DFT results

| formula | system | functional | remark | Bader charge of the reacting Cu atom at the transition state [e] | Bader charge of the reacting O atom at the transition state [e] | Bader charge of the reacting Hf atom at the transition state [e] | Bader charge of the reacting N atom at the transition state [e] |
|---|---|---|---|---|---|---|---|
| bare copper(111) | reaction [CH3O3S]* + HfCp(NMe2)3 → NMe2* + [CH3O3S]Hf(C5H5)(NMe2)2* (HfCp(NMe2)3 = (cyclopentadienyl)tris(dimethylamido)hafnium) at a full inhibitor layer of methanesulfonic acid (bound by MeSO3H → CH3SO3* + ½ H2; 5.4 per nm²), less one molecule per cell,, 1.48 nm² cell | r2SCAN+rVV10 | an unconfirmed saddle; the reference layer relaxed to a lower form | 0.14 | -1.43 | 2.51 | -1.16 |